Simulation summary

orthorhombic HfInTi2 [Pmmm] by rev-vdW-DF2 -> formation energy -0.12 eV/atom
tetragonal ordered Cs0.5Rb0.5CaSb [P4mm] by DFT (PBEsol) (remark: without LO-TO splitting) -> highest zone-center phonon frequency 194 cm-1
La2AgIn3 [P3m1], at 6 GPa by HSE06 hybrid DFT (remark: without LO-TO splitting) -> highest zone-center phonon frequency 178 cm-1
Pt3Cd2 [P-3m1] by MS0 -> density of states within about 0.2 eV of the Fermi level 0.560 states/eV per atom
tetragonal HfPd2Pt [I4/mmm] by SOGGA -> volume 15.5 Å³/atom
rhombohedral Al7As6N [R3] by r2SCAN+D3(BJ)-ATM -> volume 20.2 Å³/atom
AlCu [Cm] by r2SCAN meta-GGA -> density of states within about 0.2 eV of the Fermi level 0.196 states/eV per atom, Drude plasma energy (mean over directions) 5.250 eV, resistivity times mean free path, ρλ (mean over directions) 17.12 10⁻¹⁶ Ω m²
monoclinic As2Hg3In3PSe3 [Cm] by HISS+SOC -> theoretical band gap 0.60 eV